Compound, Space group, Method, Remark, Result
Ta2Nb3Ag, "Cmmm, #65", r2SCAN, -, density 11.60 g/cm³; mean distance to the nearest neighbour 2.808 Å; lattice constant a 4.677 Å; lattice constant b 13.56 Å; lattice constant c 3.377 Å; mean distance from the Ag site to its 14 nearest neighbours 3.051 Å
FeCo2Ga4, "I4/mmm, #139", r2SCAN, doubtful, magnetic moment 0.04 μB/atom